First-principles data

Within optB88-vdW, C-site As (next to 4 Sn) in ordered SnSi1.5Ge0.5C2 (space group Cm) (1 of 12 replaced) is found to have a density of states within about 0.4 eV of the Fermi level of 0.166 states/eV per atom. C-site B in calcite-type FeCO3 (12.5% B doping) was studied in DFT (PBEsol), where its density of states within about 0.4 eV of the Fermi level equals 0.626 states/eV per atom, its spin polarisation near the Fermi level equals -99.90 %, its net spin moment of the cell equals 33 μB and its largest spin moment on one atom equals 3.673 μB. Within DFT (r2SCAN), C-site O (site 2 of 3) in Ti8C5 (space group R-3m) (1 of 10 replaced) is found to have a density of states within about 0.4 eV of the Fermi level of 0.444 states/eV per atom. N-site Cl in Zr3CN2 (space group P-3m1) (1 of 8 replaced) was studied in DFT (PBEsol), where its density of states within about 0.4 eV of the Fermi level equals 0.295 states/eV per atom.